Simulation summary

α-cristobalite SiO2 [P41212] / DFT-r2SCAN / relative energy E_rel (reference: C2221 structure): -0.76 meV per atom